Simulation summary

Compound; Symmetry; experiment; Theory; Bulk modulus [GPa]
HgCd2O3; No. 12; -; r²SCAN; 72
orthorhombic YCrO3; -; bulk modulus = 208.4 GPa; r2SCAN+U; 207